Simulation summary

- MoTi2HfN4(11-20) in P-3m1, #164, 5.9 Å slab: HISS (remark: doubtful: it includes the strain energy of another functional's geometry) E_surf 2.11 J m-2
- GaRhY in Pnma, #62, Zn_{Ga} defect, 1 of 8 replaced: PET-OMAD-S (machine-learned potential) substitutional energy 0.62 eV